Calculated properties

Q: What does r²SCAN+rVV10 give for the reaction aniline → NHPh* + H* (by N-H scission, opening one of the surface's Si-Si bonds) on hydrogen-terminated silicon (110) surface with one H atom on each topmost Si (1.25 nm² supercell) (remark: this method missed its lab check on barriers)?
A: The activation barrier from the adsorbed state is 1.58 eV and the TS energy relative to separated reactants is 1.10 eV.